{"compound": "short-circuited Pt(001)/PbTiO3(001)/Pt(001) capacitor with a tetragonal P4mm film", "system": "13 cation planes thick, ending in PbO, fcc Pt strained to fit the film, abrupt single-domain model, planes counted from the interface that the polarization points away from", "method": "r2SCAN+rVV10", "remark": "not checked against measurements", "mean cation Bader charge in cation plane 13 [e]": 1.17}